Calculated properties

We ran r2SCAN on Ni6PdPt [P-6m2, hexagonal] (1 + 1 superlattice) and found that its average DOS within approximately ±0.4 eV of the Fermi level is 1.173 states/eV per atom, its spin polarisation of the electronic states near the Fermi level is -75.26 % and its maximum local spin moment is 0.851 μB.